Compound, Symmetry, System, Theory, Remark, Theoretical band gap [eV], experiment
AuClF, Ibam, -, HSE06, -, 2.39, -
WCo₂B₃ (tungsten cobalt boride), "P2₁/m, monoclinic", -, r2SCAN, -, 0.00, -
RbAu3S2, P-3m1, -, DD-r2SCANH with spin-orbit coupling, -, 2.58, -
Cs₃NbF₈ (cesium niobium fluoride), "I4̄2m, tetragonal", -, an optimally tuned hybrid with spin-orbit coupling, -, 8.74, -
YbCl₂ (ytterbium(II) chloride), "P6₃mc, hexagonal", -, HSE06, -, 3.36, -
CsCdAlTe₃ (cesium cadmium aluminum telluride), "C222₁, orthorhombic", -, HSE06, -, 2.74, -
Li₂ErBiTe₄ (lithium erbium bismuth telluride), "R3̄m, rhombohedral", -, HSE06, 4f levels left out, 1.55, -
Li2Zn3O4, P-4m2, -, r2SCAN, -, 1.65, -
CaPoF₆, "Pmn2₁, orthorhombic", -, HSE06, -, 6.31, -
Tl₂PbCl₄ (thallium lead chloride), "I4̄2d, tetragonal", -, r2SCAN+rVV10, -, 2.78, -
Sr₂BN₂(N₃), "P2/m, monoclinic", -, DD-RSH-CAM with spin-orbit coupling, -, 3.19, -
LiSrAlF6, F-43m, -, PBE, -, 7.50, LiSrAlF6 (P-31c): optical gap 10.4 eV (optical absorption edge)
Ta₄O₇Cl₅, "Pmmm, orthorhombic", -, HSE06, -, 1.69, -
CuReO₄ (copper(I) perrhenate), "F4̄3m, cubic", spin-unpolarized, r2SCAN, -, 2.01, -
scheelite-type thallium(I) perrhenate, -, -, HSE06, -, 4.06, -
AcCdInO₄ (actinium cadmium indium oxide), "Pmc2₁, orthorhombic", -, r2SCAN, -, 1.83, -
Ag₂GeTe₃, "Cc, monoclinic", -, HSE06, -, 0.48, Ag2GeTe3 (phase not stated): band gap 0.25 eV (electrical)
BeCN₂, "Cmc2₁, orthorhombic", -, r2SCAN, -, 1.32, -
double perovskite CaMnTi₂O₆, "P4₂mc, tetragonal", -, r2SCAN+U, -, 1.72, -
Ca₂BN₂(N₃), "Pmmm, orthorhombic", -, HSE06, -, 3.53, -
LiH₃F₃(PF₆), "R3, rhombohedral", -, HSE06, -, 9.97, -
MgIn₂Te₄ (magnesium indium telluride), "R3̄m, rhombohedral", -, HSE06, -, 0.92, -
Na₂MnO₂ (sodium manganese oxide), "Immm, orthorhombic", -, r2SCANh, -, 1.90, -
Y₄NiGa₁₂ intermetallic, "Im3̄m, cubic", -, PBE, -, 0.00, -